First-principles data

When an O atom (bonded to 2 In and 2 Zn; 3.22 Å from the defect) at an O vacancy holding one H (charge -1; as H on metal; the missing O was bonded to 3 In and 1 Ga; nearest metals In at 1.6 Å, In at 1.8 Å, In at 2.2 Å, Zn at 3.5 Å and Ga at 3.6 Å) in amorphous-phase InGaZnO4 is calculated with DFT-r2SCAN (remark: such values missed their lab check; a learned potential made the glass; metals trap two of the electrons, and in HSE06 such forms are almost never as stable as charge +1), the quadrupole coupling C_Q of ¹⁷O is -2.38 MHz and the field-gradient asymmetry η is 0.66.